DFT results

At the DFT (r2SCAN) level, LiZnNb3O9 [Cc] shows a net magnetic moment μ of 0.00 μB per atom.
According to DFT (r2SCAN), hexagonal TaVC2 [No. 194] has a ρ_calc of 10.57 g cm⁻³, a crystal binding energy relative to isolated atoms of 7.54 eV atom⁻¹ and a Fermi-level density of states of 0.20 per eV per atom.